Q: What does PBEsol give for Ge2Sb2Te5 in Cm, no. 8?
A: The average distance between Sb and its 6 nearest neighbours is 3.030 Å.